Computed values

triclinic ordered Hf0.25Ti0.25Zr0.5Se0.5Te1.5 (P1, No. 1)
functional: PET-OMat-S (machine-learned potential)
remark: doubtful: it includes the strain energy of another functional's geometry
formation energy: -0.93 eV/atom